Compound; Space group; System; Theory; Defect formation enthalpy ΔH_f [eV]
KAg3GaTa3O12; R-3; neutral point defect Vac_O, O-rich; r2SCAN meta-GGA; 1.2